amorphous InGaZnO_x (In/Ga/Zn molar ratio 1/3/6), O atom (bonded to 1 In and 2 Ga; 3.55 Å from the defect) at interstitial H (charge -1; as a hydroxyl; nearest metals Zn at 2.4 Å, Zn at 2.5 Å, Ga at 2.8 Å, Ga at 2.9 Å and Zn at 2.9 Å) by r2SCAN (remark: such values missed their lab check; a learned potential made the glass; it may ionize in a larger cell; metals trap two of the electrons, and in HSE06 such forms are almost never as stable as charge +1) -> oxygen-17 quadrupolar coupling C_Q 6.27 MHz, EFG asymmetry parameter η 0.04
amorphous InGaZnO_x (In/Ga/Zn molar ratio 1/1/2), O atom (bonded to 1 In, 1 Ga and 1 Zn at 1.84 to 2.17 Å) (the lower in coupling of 2 such), sample 1, generated by quenching, no defect introduced by LAK on r2SCAN geometries (remark: such values missed their lab check; a learned potential made the glass) -> oxygen-17 quadrupolar coupling C_Q 4.32 MHz
isolated system of one neutral manganese atom and one neutral platinum atom, lowest-energy electronic solution found, classical scattering integral over the repulsive part of the pair potential, energy as ECM by scalar-relativistic PBE0 (remark: not checked against measurements) -> momentum-transfer cross section at 100 eV 4.16 Å², momentum-transfer cross section at 300 eV 2.71 Å², momentum-transfer cross section at 1000 eV 1.57 Å², momentum-transfer cross section at 3000 eV 0.872 Å²
Si–N bond cleavage in SiH(NH2)2-NHSiH3 (a cluster model of H-rich nitride or polysilazane) by OH⁻ in aqueous solution, associative pathway, 3 additional explicit waters, etchant concentration 1 mol/L by DLPNO-CCSD(T)/CBS//B3LYP-D4 plus ωB97M-V/SMD solvation (remark: this method missed its lab check) -> ΔGRC relative to isolated reactants (T = 25 °C) 32.6 kJ/mol, relative Gibbs energy of TS1 (Si-O formation, 25 °C, separated reactants taken as zero) 57.8 kJ/mol, Gibbs energy change from the separated reactants to the first intermediate (adduct) at 25 °C 19.4 kJ/mol, Gibbs energy ΔG of transition state 2 (transfer of hydrogen) relative to the infinitely separated reactants at 25 °C 58.9 kJ/mol, Gibbs free energy change from the separated reactants to the second intermediate, an adduct, at 25 °C 43.8 kJ/mol, G_rel of the 3rd TS (Si-N bond-breaking step, T = 25 °C, zero at isolated reactants) 51.9 kJ/mol
self-trapped holes (a peroxide at charge +2) in amorphous In-Zn oxide (In:Zn = 1:2), on atoms within a few Å of an O site at the top of the valence band, originally bonded to Zn at 1.89 Å, Zn at 2.00 Å, In at 2.17 Å, In at 2.51 Å by r2SCAN (remark: a learned potential made the glass; not checked against measurements, and a related check on crystals missed; a single hole may be bound too weakly; one site in one model; includes a lasting rearrangement of the glass; the holes would rather be in the valence band) -> (+2/+1) level's depth below the conduction band minimum 1.34 eV, (+2/+1) level relative to the valence band maximum -0.41 eV
MoO2Cl2* + Si* → MoO2Cl* + SiCl* on Mo(110) predosed to 16.9 Si per nm², surface cell area 1.12 nm² by rev-vdW-DF2 -> r(Mo···Cl) of the scissile bond in the transition structure 3.08 Å, Cl-Si separation at the saddle point for the nascent bond 2.21 Å, magnitude of the TS imaginary frequency with the slab atoms held fixed 104 1/cm, net Bader charge of the adsorbate at the transition state -0.96 e, ZPVE correction to the forward barrier height 0.00 eV
splitting of surface-bound PF into surface-bound F and P atoms on (10-11)-oriented, Si-terminated hexagonal MoSi2 by rev-vdW-DF2 (remark: this method missed its lab check) -> barrier height from the adsorbed reactant to the transition state 0.43 eV
reactant complex of the gas-phase ligand exchange Ti(CH3)2Cp2 + AlH3 → TiH(CH3)Cp2 + AlH2(CH3), singlet state by r2SCAN-D4//ωB97X-D3(BJ) (remark: not checked against measurements) -> ΔH_298 with respect to the isolated reactants -55.7 kJ/mol
bare Cu(111), reaction C2H5O* + H2 → EtOH + H* at a full inhibitor layer of ethanol (bound by EtOH → C2H5O* + ½ H2; 4.7 per nm²), 1.48 nm² cell, gas at 10 Pa by transition-state theory on optB88-vdW//r2SCAN+rVV10 (remark: r2SCAN+rVV10 missed its lab check on layers' densities and losses) -> log10 of the net turnover frequency in s⁻¹ at 150 °C, neglecting competing reactions -3.5, log10 of the net turnover frequency in s⁻¹ at 250 °C, neglecting competing reactions -2.3, log10 of the net turnover frequency in s⁻¹ at 350 °C, neglecting competing reactions -1.5, log10 of the net turnover frequency in s⁻¹ at 450 °C, neglecting competing reactions -0.9
rutile TiO2, Cu atom occupying a Ti lattice site, charge +2, spin 5/2, about C1 symmetry, nucleus: Cu with 6 O at 1.95 to 1.97 Å, part of the defect and with the most spin by HSE06 (remark: transition-metal guests' couplings missed their lab check; a lower, rearranged state exists; the orbital term is left out, and may be large) -> ⁶³Cu anisotropic hyperfine constant b (A∥ = a + 2b) -4.45 MHz
HfZrO4 (space group P-1), Sb on Hf's site, an ordered alloy by HSE06 (remark: the host's gap may be too narrow; this method missed its lab check) -> (+1/-1) level relative to the valence band maximum 3.20 eV, (+1/-1) level's depth below the conduction band minimum 2.25 eV
Ta (space group Im-3m), free-standing 1.52 nm diameter [100] nanowire, 33 atoms per repeat, 300 K, current along the wire by PBEsol + non-self-consistent spin-orbit coupling on rescaled r2SCAN geometries (remark: not checked against measurements; a slightly lower magnetic state may exist) -> ballistic conductance for a Fermi level shift of -0.2 eV 26.4 G₀, ballistic conductance for a Fermi level shift of -0.1 eV 24.3 G₀, ballistic conductance for a Fermi level shift of +0.1 eV 25.3 G₀, ballistic conductance for a Fermi level shift of +0.2 eV 23.4 G₀
gaseous MoCp2(NH2)2⁺, doublet, rearranged, cation of: diamidobis(cyclopentadienyl)molybdenum by ωB97X-D3(BJ) -> zero point energy (ZPE) 6.213 eV
t-phase (P42/nmc) ZrO2 with Y and Gd dopants on 6.25% and 6.25% of the cation sites and compensating vacancies on 3.12% of the O sublattice, unstressed, disorder represented by a single Zr28Y2Gd2O62 quasirandom cell by r2SCAN+rVV10 -> effective number of nearest neighbors of Y 7.6, average length of bonds to Y 2.312 Å, effective number of nearest neighbors of Zr 6.7, average length of bonds to Zr 2.154 Å, effective number of nearest neighbors of Gd 7.9, average length of bonds to Gd 2.376 Å
reaction 3 Mo(N(CH3)2)4(g) + 1/2 Si2Cl6(g) → Mo3Si(s) + 12 CH3NCH2(g) + 9/2 H2(g) + 3 HCl(g) by rev-vdW-DF2 (remark: this method missed its lab check, putting depositions too far uphill) -> ΔE_rxn (electronic) 10.61 eV, Gibbs free energy of reaction at 200 °C and 1 bar partial pressure of each gas -2.65 eV, Gibbs free energy of reaction at 300 °C and 1 bar partial pressure of each gas -4.98 eV, Gibbs free energy of reaction at 400 °C and 1 bar partial pressure of each gas -7.33 eV
decomposition of adsorbed Al(CH3)Cl2 to adsorbed AlCl2 and adsorbed CH3 on Al/Sc-terminated Al3Sc(111) by RPBE//rev-vdW-DF2 -> barrier height from the adsorbed reactant to the transition state 0.82 eV, TS energy vs. gas-phase reactant 0.04 eV
amorphous InGaZnO_x (In/Ga/Zn molar ratio 2/3/1), In atom (bonded to 5 O; 2.93 Å from the defect) at interstitial H (charge +1; as a hydroxyl; nearest metals In at 2.7 Å, In at 2.8 Å, In at 2.9 Å, In at 2.9 Å and In at 3.0 Å) by LAK on r2SCAN geometries (remark: such values missed their lab check, which had only other elements; a learned potential made the glass; the sign means little, as η is near 1) -> QCC C_Q for In-115 -67 MHz
an isolated pair of neutral Ag atoms, lowest electronic state found, spin-unrestricted by scalar-relativistic r2SCAN -> N↑ − N↓ at 2.4 Å separation 0.00
the gas-phase dissociation CuCp(CNMe)⁻ → CuCp⁻ + CNMe, CNMe: methyl isocyanide by ωB97M-V//ωB97X-D3(BJ) (remark: not checked against measurements; a structure keeps a stray imaginary mode; the ion is at best metastable; a dipole-bound anion wouldn't show in this basis) -> dissociation energy at 0 K 1.23 eV
gas-phase reaction TiCp(NMe2)3 → TiCpH(NMe2)2 + MeN=CH2 by transition-state theory on ωB97M-V//PBE0-D3(BJ) (remark: not checked against measurements) -> log10[k∞(200 °C)/s⁻¹] -11.1, log10[k∞(300 °C)/s⁻¹] -7.0, log10[k∞(400 °C)/s⁻¹] -4.1
gas-phase dissociative electron attachment e⁻ + WCpH → WH + Cp⁻ by r2SCAN-D4//ωB97X-D3(BJ) (remark: not checked against measurements) -> thermochemical threshold Eth(0 K) 2.18 eV
an isolated pair of neutral Y and Hf atoms, lowest electronic state found, spin-unrestricted by scalar-relativistic r2SCAN -> ⟨S²⟩(R = 1.4 Å) 3.76, ⟨S²⟩(R = 1.5 Å) 3.77, ⟨S²⟩(R = 1.6 Å) 3.78, ⟨S²⟩(R = 1.8 Å) 0.77, ⟨S²⟩(R = 2 Å) 0.77, ⟨S²⟩(R = 2.2 Å) 0.77
Au-Al compound AuAl (space group #11), off-center O on the Au site, Au 2e site, nearest neighbor Al at 2.59 Å, β = 92° by RPBE (remark: not checked against measurements) -> relative formation energy of O (most stable site = 0) under extreme Au-rich conditions, at which a native defect forms at no energy cost 0.00 eV, relative formation energy of O (most stable site = 0) under extreme Al-rich conditions, at which a native defect forms at no energy cost 0.00 eV, formation energy above that of the most favorable O site, for chemical potentials at the middle of their allowed range 0.00 eV
gas-phase proton-transfer reaction HfI4 + CH3OH → Hf(CH3O)I3 + HI by ωB97X-D3(BJ) -> activation entropy at 298 K and 1 bar relative to the separated reactants on the singlet surface -146.7 J/(mol K), ΔZPE‡ (singlet, relative to separated reactants) -12.8 kJ/mol
five-coordinate site of α-AlF3(01-12), reaction Al* + 3 F* + 2 HBr(g) → Al vacancy + AlFBr2(g) + 2 HF(g) at a top Al atom (originally bonded to 5 F), 1.92 nm² surface cell by RPBE//r2SCAN+rVV10 (remark: r2SCAN+rVV10 missed its lab check on which materials etch) -> overall reaction energy per atom removed 3.63 eV
a-InGaO (In:Ga = 3:1), O atom (bonded to 4 In; 2.64 Å from the defect) at an O vacancy holding two H (charge +2; as one H on metal and a hydroxyl; the missing O was bonded to 3 In; nearest metals In at 1.8 Å, In at 2.2 Å, In at 2.3 Å, In at 3.7 Å and In at 3.7 Å) by r2SCAN (remark: not checked against measurements; a learned potential made the glass; without the cell's charged background, about 0.2 eV higher per unit of positive charge; with the core hole its sign may differ) -> initial-state O 1s binding energy relative to the average for oxygen in the defect-free film 0.75 eV, ΔEB(O 1s, initial state) with respect to the same site in the defect-free cell 0.54 eV
surface reaction Ta(NH2)F5(a) → Ta(NH)F5(a) + H(a) on the N termination of ε-TaN(10-11) by rev-vdW-DF2 (remark: the barrier may be far too high, as the path may not begin at the reactant's lowest pose; further bonds break past the saddle) -> r(N···H) of the scissile bond in the transition structure 1.44 Å, magnitude of the TS imaginary frequency with the slab atoms held fixed 1424 1/cm, net Bader charge of the adsorbate at the transition state -1.02 e, ZPVE correction to the forward barrier height -0.20 eV
the aqueous equilibrium [Ba(HO2)(H2O)8]⁺ ⇌ [Ba(HO2)(OH)(H2O)6] + H2O + H⁺, ligand, in any protonation state: peroxide by r2SCAN-D4/SMD//B3LYP-D4 with no outer waters and a literature proton hydration energy (remark: the same calculation in ωB97M-V/SMD missed its lab check; the method's mean absolute error on like measurements is 4.0 log units) -> negative base-10 logarithm of the acid dissociation constant at 25 °C 15.6
gaseous BFCl2 by PBE0-D3(BJ) -> d_B-F (central atom-ligand bond) 1.310 Å, d_B-Cl (central atom-ligand bond) 1.739 Å, partial charge on the central B from IAO population analysis 0.47 e, atoms-in-molecules (AIM) charge of the central B atom 2.23 e
the gas-phase reaction Ti(OiPr)4 + NH3 → Ti(NH2)(OiPr)3 + iPrOH by ωB97M(2)//PBE0-D3(BJ) (remark: not checked against measurements; the saddle lies below the separated products; the barrier from the reactants' complex may be much higher) -> apparent enthalpy barrier of the single step at 298 K, relative to infinitely separated reactants 55.9 kJ/mol
silanol-terminated SiO2 (α-cristobalite, (101) face) with 4.9 single ≡Si–OH sites per nm², surface O atom (bonded to Si, and to Si of the adsorbate; 0.3 Å below the adsorbate-free surface's top heavy atom) beside the adsorbed product of the step O-H* + Si(nPr)Cl3 → O-Si(nPr)Cl2* + HCl, surface concentration Γ = 0.61 nm⁻² by HSE06 ΔSCF on r2SCAN+rVV10 geometries (remark: its lab check passed, but had no case like this; the product may have lower forms) -> O 1s XPS peak position on a binding-energy scale zeroed at the adsorbate-free surface's vacuum level and calibrated with one measured line 538.14 eV, O 1s core-level shift with respect to the substrate line 0.19 eV
amorphous In-Ga-Zn oxide (In:Ga:Zn = 2:2:1), Ga atom (bonded to 5 O; to 4 O without the defect; 2.35 Å from the defect) at interstitial H (charge -1; as a hydroxyl; nearest metals Ga at 2.3 Å, In at 2.5 Å, In at 2.7 Å, In at 2.9 Å and Zn at 3.2 Å) by HSE06 on r2SCAN geometries (remark: such values missed their lab check; a learned potential made the glass; metals trap two of the electrons, and in HSE06 such forms are almost never as stable as charge +1) -> ⁷¹Ga NMR quadrupolar coupling parameter C_Q -19.8 MHz